Computed values

The reaction H(g) → H(surface) on initially unpassivated, dimerized germanium (100) in the buckled p(2×2) structure, after adsorbing 12.5 hydrogen atoms per nm² (1.28 nm² cell) was studied in r2SCAN+rVV10 (remark: this method missed its lab check on metals; a rebuilt layer, which a real surface needn't reach), where its ΔEr averaged over coverage from 0 to this value equals -2.63 eV.

the short-circuited Pt/PbTiO3/Pt heterostructure (tetragonal P4mm film, all layers (001)-oriented) (17 cation planes thick, ending in TiO2, fcc Pt strained to fit the film, abrupt single-domain model, with Zr in place of all the outermost cations at its top interface, polarized away from the top interface, at the interface that the polarization points away from) was studied in r2SCAN+rVV10 (remark: not checked against measurements), where its interlayer spacing between the last cation layer of the film and the first electrode layer equals 2.66 Å, its interface-plane rumpling on the electrode side equals 0.00 Å, its QTAIM charge per unit area on the closer half of the electrode equals 2.09 e/nm², its ⟨q_Bader⟩ of the film's outermost O atoms equals -1.18 e and its maximum height of the film's O atoms above its outermost cation plane equals 0.58 Å.

An O atom (bonded to 1 In, 1 Ga and 2 Zn; to 1 In, 1 Ga and 1 Zn without the defect; 3.99 Å from the defect) at interstitial H (charge +1; as a hydroxyl; nearest metals Zn at 2.3 Å, Zn at 2.4 Å, Ga at 2.5 Å, Ga at 2.8 Å and In at 3.2 Å) in amorphous InGaZnO4 (cooled at 270 K/ps) was studied in DFT (r2SCAN) (remark: such values missed their lab check; a learned potential made the glass), where its ¹⁷O C_Q equals 3.80 MHz and its electric field gradient asymmetry parameter equals 0.74.

Tetrakis(tert-butoxo)hafnium adsorbed on a full inhibitor layer of bis(dimethylamino)dimethylsilane (bound by SiMe2(NMe2)2 → SiC6H17N2* + ½ H2; 1.9 per nm²) on bare ruthenium(0001) (1.57 nm² cell) was studied in r2SCAN+rVV10, where its nearest molecule-to-inhibitor H-H distance equals 2.15 Å, its Hf height of the precursor above the pristine layer's top heavy atom equals 2.5 Å and its net Bader charge on the adsorbed molecule equals -0.01 e.

SiF3I* → SiF2I* + F* on the Si-terminated C54-TiSi2(111) surface was studied in rev-vdW-DF2 (remark: not checked against measurements), where its ΔE of reaction with adsorbates at infinite separation equals -0.38 eV.

Within B2GP-PLYP-D3(BJ)//ωB97X-D3(BJ), the AlF(NH2)⁺ + NH2 + 2e⁻ channel in electron ionization of gas-phase AlF(NH2)2 (remark: not checked against measurements) is found to have a thermochemical reaction threshold ΔE(0 K) of 12.14 eV.

an adlayer of Me-amd on Ni/Si-terminated NiSi(010) (axes b < a < c) (1.73 nm² cell, Me-amd: N,N'-dimethylacetamidinate) was studied in rev-vdW-DF2 (remark: not checked against measurements), where its average formation energy per adsorbate at a coverage of 0.6 nm⁻², relative to gas-phase CH4, NH3 and H2 equals 2.12 eV, its average formation energy per adsorbate at a coverage of 1.2 nm⁻², relative to gas-phase CH4, NH3 and H2 equals 2.24 eV, its average formation energy per adsorbate at a coverage of 1.7 nm⁻², relative to gas-phase CH4, NH3 and H2 equals 2.36 eV, its average formation energy per adsorbate at a coverage of 2.3 nm⁻², relative to gas-phase CH4, NH3 and H2 equals 2.47 eV, its average formation energy per adsorbate at a coverage of 2.9 nm⁻², relative to gas-phase CH4, NH3 and H2 equals 2.58 eV and its average formation energy per adsorbate at a coverage of 3.5 nm⁻², relative to gas-phase CH4, NH3 and H2 equals 2.83 eV.

gaseous CH2FCl (name: chlorofluoromethane) was studied in ωB97M-V//ωB97X-D3(BJ), where its C 2p component of the MO hosting the attached electron after dissociation of the anion equals 83 %, its F 2p component of the MO hosting the attached electron after dissociation of the anion equals 11 % and its RMS radius of the excess-electron orbital in the fragmented anion equals 1.1 Å.

AlMe3 adsorbed on bare InAs(110) (coverage 0.64 per nm², intact) was studied in ωB97M-V//r2SCAN+rVV10 (remark: the same calculation in r2SCAN+rVV10 missed its lab check; counts from the monomer, though the vapour can be largely dimers), where its adsorption energy (negative if bound) equals -1.22 eV.

An O atom (neighbours Ga at 1.81 Å (which has 4 O), Ga at 1.84 Å (4 O), Ga at 2.12 Å (5 O); H at 2.09 Å; 2.09 Å from the defect) at interstitial H (charge 0; as H on metal; nearest metals Ga at 2.0 Å, Ga at 2.1 Å, Ga at 2.3 Å, Ga at 2.5 Å and Ga at 3.0 Å) in amorphous oxide of Ga and Zn in the atomic ratio 5:1 was studied in DFT (r2SCAN) (remark: a learned potential made the glass; this form is never the stable one in HSE06), where its s-channel spin population in the atom's projector augmented-wave sphere equals 0.006 electrons and its p component of the local spin magnetization in the PAW sphere equals 0.128 electrons.

Tetrakis(tert-butoxo)hafnium adsorbed on a full inhibitor layer of butanal (bound by butanal → C4H7O* + ½ H2; 4.0 per nm²), less one molecule per cell, on bare tungsten(110) (1.48 nm² cell) was studied in transition-state theory on rev-vdW-DF2//r2SCAN+rVV10 (remark: not checked against measurements; with estimated vibrations), where its molecular desorption activation energy from the local Arrhenius slope at 250 °C equals 0.84 eV, its 150 °C rate constant for desorption as the intact molecule, as log10(k/s⁻¹) equals 10.8 and its 250 °C rate constant for desorption as the intact molecule, as log10(k/s⁻¹) equals 12.7.

Within transition-state theory on rev-vdW-DF2//r2SCAN+rVV10, the etch step (*O)2SiF2 + HCl(g) + H2O(g) → (*O)SiClF2 + *OH + H2O(g) (HCl breaking the Si-O back bond, with H2O as the proton's relay; once the site has reacted with 1 HF) on OH-terminated a-SiO2, 4.1 OH/nm² (at a site where one Si atom starts bonded to F at 1.57, F at 1.58, O at 1.59, O at 1.61 Å, 1.45 nm² cell) (remark: r2SCAN+rVV10 missed its lab check on barriers; one patch of a glass that a learned potential made; one site of one small amorphous model; the products lie above the transition state; the surface is metastable, as it has a lower form) is found to have a lg(k/s⁻¹) at 25 °C, reactant already adsorbed of -5.4, a lg(k/s⁻¹) at 250 °C, reactant already adsorbed of 1.7 and a lg(k/s⁻¹) at 600 °C, reactant already adsorbed of 5.5.

one Co atom on free-standing pristine monolayer 1H-WSe2, at 2% biaxial tension was studied in rev-vdW-DF2 on r2SCAN+rVV10 geometries (remark: not checked against measurements), where its penetration barrier through the sheet from the most stable site equals 0.89 eV.

Within DD-PBE0 on HSE06 geometries, a Na-for-Ga substitution (Na_Ga) in monoclinic Ga2O3 (charge -1, spin 1/2, on the Ga site with 6 O at a mean 2.00 Å, about C1 symmetry, nucleus: Ga with 6 O at 1.94 to 2.05 Å, 2.05 Å from the atom with the most spin) (remark: the isotropic part lacks core polarization) is found to have an isotropic hyperfine parameter a(⁶⁹Ga) of -42.5 MHz and a ⁶⁹Ga anisotropic hyperfine parameter b (A∥ = a + 2b) of -0.28 MHz.

Within RPBE//rev-vdW-DF2, SiH2Cl adsorbed on Si-terminated NbSi2(10-12) precovered with 5.2 I per nm² (1.53 nm² cell) (remark: the same calculation in rev-vdW-DF2 missed its lab check on clean surfaces) is found to have a formation energy relative to SiH4(g), HCl(g) and H2(g) of -0.63 eV and a ΔΔE_ads vs. clean surface (positive = weaker binding) of 0.40 eV.

tetragonal Cu3AsSe4 (I-42m, No. 121) (r2SCAN structure) was studied in HSE06 + Boltzmann transport with a constant mean free path (remark: not checked against measurements; its Fermi surface is small, so slight doping could change this greatly), where its three-axis average of the transverse orbital MR at a field-mean free path product of 100 T nm equals 5.9 %, its three-axis average of the transverse orbital MR at a field-mean free path product of 1000 T nm equals 220 %, its orbital Δρ/ρ (B ∥ I, three-axis average, Bℓ = 100 T nm) equals 3.4 % and its orbital Δρ/ρ (B ∥ I, three-axis average, Bℓ = 1000 T nm) equals 25 %.

Within DFT (LDA), zinc blende GaN co-doped with 4.17% Li and 8.33% Zr on the cation sites (stress-free, one quasi-random Ga42Zr4Li2N48 cell) (remark: not checked against measurements) is found to have a total energy difference with respect to the wurtzite phase of 46.2 meV per formula unit.

A C atom (bonded to 2 H, C and Al, and to Ru of the surface; C-C 1.53 Å, C-Al 2.20 Å, C-surface Ru 2.32 Å) of intact adsorbed AlEt3 on clean RuAl(110) surface (coverage 1.00 per nm²) was studied in r2SCAN ΔSCF on r2SCAN+rVV10 geometries (remark: its lab check passed, but had no case like this), where its C 1s BE (vs. EF, one-point calibration to experiment) equals 284.06 eV.

The reaction N-H* + Ta(NMe2)5 → N-Ta(NMe2)4* + HNMe2 (first ligand exchange) on β-Si3N4(0001), surface coverage 6.0 NH2 nm⁻² and 6.0 NH nm⁻² (1.50 nm² cell) was studied in ωB97M-V//r2SCAN+rVV10 (remark: not checked against measurements; includes a rearrangement after desorption), where its desorption energy E_des (gaseous product) equals -0.48 eV.

Within r2SCAN+rVV10, the reaction Si-CH3 + HF → Si-F + CH4 of one molecule with one Si-CH3 bond in hydrogenated a-SiC containing 42 atom % H (Si40C44H60 supercell) (at one 1.88 Å bond picked as typical, with the attacked Si bonded to 1 H and 3 C, and the leaving C to 3 H and 1 Si at angles of 109°, 111° and 115° to the bond) (remark: the glass is a bond-switching model) is found to have a zero-point energy correction to the pre-reaction complex energy (relative to the free gas and the empty glass) of 0.07 eV, a zero-point energy correction to the transition-state energy relative to the free gas and the empty glass of 0.00 eV and a zero-point energy correction to the energy of reaction (from the gas-phase molecule and the empty glass, with the by-product released as free gas) of 0.03 eV.

Within r2SCAN-D4//ωB97X-D3(BJ), gaseous GeCl(NH2)2 (name: diamidochlorogermanium) (remark: not checked against measurements) is found to have an ionisation energy (vertical) of 8.29 eV, an AIE of 6.96 eV, a vertical first electron affinity of 1.34 eV, an EA_adiab of 2.30 eV and a VDE (anion) of 3.27 eV.

Within hybrid DFT (HSE06), polar orthorhombic (Pca21) Hf0.5Zr0.5O2 with Al on 6.25% of the cation sites, Ge on 3.12% of the cation sites and compensating vacancies on 1.56% of the O sites (stress-free, one quasi-random Zr15Hf14Al2GeO63 cell) (remark: not checked against measurements; the polar phase is strongly distorted; uncertain, as one strain is very soft) is found to have a Hill-averaged bulk modulus of 183 GPa and a VRH shear modulus of 80 GPa.

A vanadium interstitial in tetragonal Al3V intermetallic (I4/mmm, No. 139) (D022 structure) was studied in DFT (r2SCAN) (remark: not checked against measurements; uses lower magnetic states in which it wasn't relaxed), where its defect formation energy (effective), E_f^eff, for the on-stoichiometry crystal at 300 °C equals 5.29 eV.

Within one-shot HSE06 on r2SCAN+rVV10 orbitals and geometries, an unsupported 2-cation-layer slab model of the brookite TiO2 (210) surface (indexed on a 9.2 × 5.4 × 5.1 Å cell, bare) (remark: not checked against measurements; the k-mesh can miss a band edge) is found to have an average ionization potential of the two surfaces of 8.55 eV.

H migration by the interstitial mechanism in Mo2C (Pbcn) (no tunneling, in the fastest direction, along [001], under 1 bar of H2, as if the solution stayed dilute and no compound formed) was studied in RPBE + harmonic transition-state theory on rescaled r2SCAN geometries and vibrations (remark: not checked against measurements), where its log10 permeability in atoms/(m·s) at 100 °C equals 6.9, its log10 permeability in atoms/(m·s) at 400 °C equals 12.3 and its log10 permeability in atoms/(m·s) at 800 °C equals 14.8.

Within r2SCAN ΔSCF, an O atom (of a hydroxyl; neighbours In at 2.21 Å (which has 5 O), In at 2.22 Å (5 O), In at 2.28 Å (5 O); H at 0.972 Å; 0.97 Å from the defect) at an O vacancy holding two H (charge +2; as one H on metal and a hydroxyl; the missing O was bonded to 4 In; nearest metals In at 2.1 Å, In at 2.5 Å, In at 2.8 Å, In at 2.9 Å and In at 3.5 Å) in a-In2O3 (remark: a learned potential made the glass; without the cell's charged background, about 0.2 eV higher per unit of positive charge) is found to have an O 1s chemical shift in binding energy, referenced to the average of all O sites in the defect-free film of 2.65 eV.

The reaction Al* + 3 F* + SiI4(g) → Al vacancy + AlF2I(g) + SiFI3(g) at a top Al atom (originally bonded to 3 F and 3 O) on fluorinated α-Al2O3(0001) with 10.2 F/nm² (in a rebuilt form of the surface, 1.37 nm² cell) was studied in RPBE//r2SCAN+rVV10 (remark: r2SCAN+rVV10 missed its lab check on which materials etch; the starting site has a lower form; the surface has many rebuilt forms, and lower ones may exist), where its energy of the overall reaction per atom removed equals 2.64 eV.

the gas-phase ion-pair formation e⁻ + CrO(OH) → Cr(OH)⁺ + O⁻ + e⁻ was studied in B2GP-PLYP-D3(BJ)//ωB97X-D3(BJ) (remark: not checked against measurements), where its thermochemical reaction threshold ΔE(0 K) equals 11.51 eV.

Within r2SCAN with half a core hole, an O atom (of a hydroxyl; neighbours Zn at 1.93 Å (which has 4 O), Zn at 2.07 Å (4 O), In at 2.43 Å (5 O); H at 0.979 Å; 0.98 Å from the defect) at interstitial H (charge +1; as a hydroxyl; nearest metals Zn at 2.4 Å, Zn at 2.5 Å, In at 2.8 Å, Ga at 3.0 Å and In at 3.1 Å) in amorphous In-Ga-Zn oxide (In:Ga:Zn = 2:1:2) (1 eV broadening, energy scale calibrated to ZnO's measured peak) (remark: not checked against measurements; a learned potential made the glass) is found to have an oxygen K-edge photoabsorption cross section at peak 1 of 2 of 1.19 Mb and an O K-edge absorption cross section at the 2nd of 2 peaks of 1.54 Mb.

Within ωB97M-V/C-PCM//B3LYP-D4, the aqueous cleavage of the Si-O bond of SiF3-OSiH3 (a cluster model of SiO2) by water (helped by HF) (3 further explicit waters, etchant at 1 mol/L, associative path) (remark: this method missed its lab check) is found to have a free energy of the Si–O bond-breaking transition state TS4 relative to the isolated reactants at 25 °C of 54.0 kJ mol⁻¹ and a ΔG of the product complex vs. separated reactants (25 °C) of 36.2 kJ mol⁻¹.

F trapped at a vacancy of Si in TaSi2 (P6222) was studied in r2SCAN+rVV10 on rescaled r2SCAN geometries (remark: not checked against measurements), where its log₁₀(N_vac/N_host) for a trapped F fraction of 0.5 at T = 100 °C equals -38.6, its log₁₀(N_vac/N_host) for a trapped F fraction of 0.5 at T = 400 °C equals -21.6 and its log₁₀(N_vac/N_host) for a trapped F fraction of 0.5 at T = 800 °C equals -13.7.

Within rev-vdW-DF2//r2SCAN+rVV10, the reaction [C4H9S]* + Ru(dmbd)(CO)3 → [C4H9S]Ru(dmbd)(CO)2* + CO (Ru(dmbd)(CO)3 = tricarbonyl(2,3-dimethylbutadiene)ruthenium) at a full inhibitor layer of butanethiol (bound by BuSH → C4H9S* + ½ H2; 5.6 per nm²), less one molecule per cell, on clean TiN(100) surface (1.78 nm² cell) (remark: not checked against measurements; from a constrained structure, not a true saddle; the reference layer relaxed to a lower form) is found to have an ETS relative to the separated reactants of 2.62 eV.